First-principles data

La₃Ru₂Ga₄ (C2/m)
functional: r²SCAN
plasma frequency: 2.63 eV
rms Fermi velocity: 3.75 ×10⁵ m/s
resistivity times mean free path: 27.9 ×10⁻¹⁶ Ω m²
lowest plasma frequency: 2.09 eV
highest plasma frequency: 3.35 eV
resistivity times mean free path along best axis: 18.0 ×10⁻¹⁶ Ω m²